DFT (r2SCAN) gives the MnPd₂(1 0 3) surface (space group #123) a vacuum work function of 4.74 eV.

DFT (r2SCAN) predicts that the Bi₂SeY₂Zr(101̄4) surface (space group #194) has a vacuum work function of 3.50 eV.

r2SCAN+rVV10 gives the Fe₇Ge(2 0 1) surface (space group #12) a vacuum work function of 4.79 eV.

DFT (r2SCAN) gives the Co₃RuY₂(213̄1) surface (space group #166) a vacuum work function of 3.25 eV.